Calculated properties

Calculations on tetragonal Fr3Mg2H7 in I4/mmm, #139 with r²SCAN yield a valence-band hole effective mass within the ab plane of 0.85 m0 and a m_h* along c of 6.2 m0. With r²SCAN, we obtain for triclinic RbFeHfS3 in P-1, #2 a hole effective mass at 21° from [111] of 4.0 m0 and a hole effective mass at 4° from [1−1−1] of 25 m0. With r²SCAN+rVV10, we obtain for hexagonal Ba3Sr3Sb4As2 in P-62m, #189 a valence-band hole effective mass within the ab plane of 0.93 m0 and a m_h* along c of 0.42 m0. With r²SCAN, we obtain for orthorhombic EuV2O6(IO3) in Pbcm, #57 a m*_h,b of 4.1 m0, a hole effective mass along a of 8.9 m0 and a m_h* along c of 10 m0. Calculations on monoclinic KBeH3 in P2_1/c, #14 with r²SCAN yield a m_h* along c of 0.74 m0, a m*_h,b of 1.6 m0 and a hole effective mass perpendicular to the bc plane of 2.0 m0. With r²SCAN, we obtain for tetragonal lithium tetraborate in I4_1cd, #110 a valence-band hole effective mass within the ab plane of 6.7 m0 and a m_h* along c of 20 m0. With r²SCAN+rVV10, we obtain for triclinic Re2O4Cl5 in P-1, #2 a hole effective mass at 2° from [01−1] of 19 m0. Calculations on monoclinic K2TlUCl8 in P2/m, #10 with r²SCAN+U yield a hole effective mass at 5° from [101] of 0.60 m0 and a hole effective mass at 7° from [10−1] of 6.5 m0. With r²SCAN+rVV10, we obtain for C7H16N2O9 in P21212 a m_h* along c of 1.6 m0, a m*_h,b of 19 m0 and a hole effective mass along a of 42 m0. Calculations on tetragonal Rb4FeSbCl12 in P4/mmm, #123 with r²SCAN+U+rVV10 yield a valence-band hole effective mass within the ab plane of 1.6 m0. Calculations on C7H2Ag2O6 in C2/c with r²SCAN+rVV10 yield a hole effective mass at 29° from [10−1] of 2.1 m0, a m*_h,b of 2.8 m0 and a hole effective mass at 23° from [101] of 4.4 m0. With r²SCAN+rVV10, we obtain for monoclinic Rb2CaHfTe4 in P2/m, #10 a m*_h,b of 0.18 m0, a hole effective mass along a of 0.70 m0 and an out-of-plane hole effective mass (⊥ ab) of 2.4 m0. With r²SCAN+rVV10, we obtain for tetragonal Cs4IO5 in I4, #79 a valence-band hole effective mass within the ab plane of 8.0 m0 and a m_h* along c of 18 m0. With r²SCAN, we obtain for monoclinic zirconium diselenide in P2_1/m, #11 a hole effective mass at 7° from the c axis of 0.22 m0, a hole effective mass at 7° from the a* axis of 0.97 m0 and a m*_h,b of 1.1 m0. With r²SCAN+rVV10, we obtain for monoclinic Rb2ThCl4F2 in C2/m, #12 a hole effective mass at 20° from [101] of 1.1 m0, a hole effective mass at 19° from [10−1] of 7.4 m0 and a m*_h,b of 8.7 m0. With r²SCAN+rVV10, we obtain for rhombohedral Ba8RhP3Cl4 in R-3m, #166 a valence-band hole effective mass within the ab plane of 3.0 m0 and a m_h* along c of 5.7 m0.